Computed values

[r²SCAN] gallium tin tantalum oxide GaSnTaO6 [P-31c, No. 163]: distance to the convex hull = 83 meV per atom, atomization energy per atom = 5.79 eV/atom, density = 7.75 g/cm³, E_form (SOC) = -2.327 eV/atom